DFT results

isolated Cu adatom on Cu(100) with 0.25 ML of Zn substituted into the surface layer by transition-state theory on PBEsol with r²SCAN+rVV10's prefactor (remark: not checked against measurements; the added element's arrangement is assumed; the prefactor is assumed, and may be tenfold off) -> site-exchange rate per path with a top-layer atom, 25 °C 1.4 s⁻¹, site-exchange rate per path with a top-layer atom, 100 °C 440 s⁻¹, site-exchange rate per path with a top-layer atom, 250 °C 310000 s⁻¹, site-exchange rate per path with a top-layer atom, 400 °C 1.2e+07 s⁻¹